Computed values

dielectric-dependent r2SCAN hybrid on r2SCAN geometries run on Si in Fd-3m, no. 227, substitutional Te on the Si site at the 30° Shockley partial dislocation, Burgers vector 1/6⟨112⟩, line along ⟨110⟩, glide plane (111), core structure: glide set, with its core atoms paired along the line, one defect per 15.4 Å of line (remark: the same calculation in r2SCAN missed its lab check) finished: dislocation binding energy with the Fermi level at the middle of the band gap, positive if attractive, defect charge +2 in the bulk and +1 at the dislocation core = 0.52 eV